Simulation summary

r²SCAN gives Cs4Mg3H10 (Cmce) (remark: without LO-TO splitting) a top zone-centre optical mode of 1265 cm⁻¹.